{"compound": "zinc-blende GaAs", "space_group": "F-43m", "system": "Ga on As's site, charge +1, spin 3/2, about Td symmetry, nucleus: As with 4 Ga at 2.45 Å, 8.03 Å from the atom with the most spin, mean of 12 alike", "method": "r2SCAN on HSE06 geometries", "remark": "the ground state is unsure", "⁷⁵As nuclear quadrupole coupling constant [MHz]": 4.53, "∫(ρ↑ − ρ↓) dV over the atom's Voronoi cell [electrons]": 0.018}